Calculations on Al10Co4TaTi [No. 12] with HSE06 (remark: doubtful: the cell and its end members may not have kept one structure) yield a ΔE_mix vs. P2/m TiCo2Al5 and P2/m TaCo2Al5 of 0.402 meV/atom.